compound & symmetry & theory & ΔE$_{mix}$ vs. P6322 CaPdO$_3$ and P6322 CaPtO$_3$ [meV atom⁻¹] \\
\hline
Ca2PdPtO6 & P312 & DFT-LDA & -3.766 \\